Calculated properties

compound & system & theory & remark & solute segregation energy to the energetically preferred site from a substitutional site in bulk Al$_3$Sc (negative if bound) [eV] \\
\hline
Al substituting for Sc at the Σ5 (310)[001] symmetric tilt grain boundary in L12 Al3Sc & one antisite atom per 1.06 nm² & DFT-PBEsol & not checked against measurements & -0.95 \\